According to DFT (r2SCAN), an In atom (bonded to 6 O; 2.68 Å from the defect) at interstitial H (charge +1; as a hydroxyl; nearest metals In at 2.6 Å, In at 2.7 Å, In at 2.8 Å, Ga at 2.8 Å and Zn at 2.9 Å) in amorphous phase of InGaZnO4 (270 K/ps quench) (remark: not checked against measurements; a learned potential made the glass; includes a lasting rearrangement of the glass; without the cell's charged background, about 0.2 eV higher per unit of positive charge; with the core hole its sign may differ) has an initial-state In 1s binding-energy shift (relative to its element's mean in the defect-free film) of 0.13 eV and an initial-state In 1s binding-energy shift (relative to the same atom without the defect) of 0.21 eV.